With r2SCAN, we obtain for TaGe [Fm-3m] a volume of 18 Å³/atom.

With PBEsol+D3(BJ), we obtain for SrCuTeO6 [P312] (remark: doubtful: the run may have ended in a false, metastable or unconverged electronic or spin state) a density of states within about 0.4 eV of the Fermi level of 0.512 states/eV per atom and a largest spin moment on one atom of 0.000 μB.

Calculations on ZrNbSi2Bi2 [P4mm] (-2.4% [001] uniaxial strain) with mBEEF (remark: doubtful) yield a density of states within about 0.2 eV of the Fermi level of 0.313 states/eV per atom.

Calculations on BaMnOsO6 [P312] (-4.5% (0001) biaxial strain, out-of-plane dimension fixed) with HSE06 (remark: doubtful) yield a magnetic moment of 0.1 μB/atom.

With HSE06, we obtain for GeTe5 [Cmcm] (remark: doubtful) a density of states within about 0.4 eV of the Fermi level of 0.369 states/eV per atom.

With PBEsol, we obtain for Hf3Zr3PtCu [R3] a density of states within about 0.2 eV of the Fermi level of 1.178 states/eV per atom.

Calculations on PtNO2F6 [Cmmm] with rev-vdW-DF2 yield a formation energy of -1.0 eV/atom.

Calculations on K3SiH7 [P4/mbm] with HSE06@PBE yield a calculated band gap of 4.0 eV.

With r2SCAN, we obtain for Ni5Ag3In4 [P3m1] (+3% [11-20] uniaxial strain) a lattice constant a of 4.355 Å, a lattice constant c of 11.07 Å, a density of 9.605 g/cm³, a mean distance to the nearest neighbour of 2.633 Å, a shortest distance from Ag to its first shell of neighbours of 2.624 Å and a longest distance from Ag to its first shell of neighbours of 3.343 Å.

With HSE06+D3, we obtain for CCl3F3Ge [C2/m] a lattice constant a of 12.13 Å, a lattice constant b of 9.451 Å, a lattice constant c of 6.401 Å, a density of 2.246 g/cm³, a mean distance to the nearest neighbour of 1.712 Å and a β of the conventional cell of 91.96 °.

When unstrained Mn4N (ε, Pm-3m) is measured, the saturation moment per atom is 0.234 μB (77 K). With MS1, we obtain for Mn4N [Pm-3m] (under biaxial strain of +1.5% in the (110) plane) a magnetic moment of 2.0 μB/atom.

With PBEsol, we obtain for Fe5Co2Pt2Ni [P4mm] (under biaxial strain of +1.2% in the (100) plane) a density of states within about 0.2 eV of the Fermi level of 0.839 states/eV per atom, a spin polarisation near the Fermi level of -57.50 %, a largest spin moment on one atom of 2.878 μB, an energy relative to the unstrained cell of 3.886 meV/atom and a mean in-plane stress, positive in tension of 4.434 GPa.

Calculations on Mg4Sc2N [I4/mmm] with PBEsol (remark: without LO-TO splitting) yield a highest zone-center phonon of 632 cm-1.

With r2SCAN+D3(BJ), we obtain for C4H12F4O2Se2Sn2 [P-1] (at p = 2 GPa) a lowest optical phonon at the zone centre (negative if imaginary) of 57.59 cm⁻¹.

Calculations on CuNiO2 [Pmmm] (-1% [010] uniaxial strain) with r2SCAN yield a longest distance from Ni to its first shell of neighbours of 1.877 Å and a mean transverse strain of 0.229 %.

With HSE06, we obtain for BeCd3Te4 [I-42m] a calculated band gap of 2.0 eV.